Calculated properties

compound, symmetry, theory, result
SrIr2Ga9, P6/mmm, DFT (r2SCAN), nearest-neighbour Ir–Ga distance 2.35 angstrom; nearest-neighbour Sr–Ga distance 3.47 angstrom
trigonal Cs3CaTc2O8, "P-3m1, trigonal", DFT (r2SCAN), nearest-neighbour Tc–O distance 1.75 angstrom; nearest-neighbour Ca–O distance 2.37 angstrom; nearest-neighbour Cs–O distance 2.91 angstrom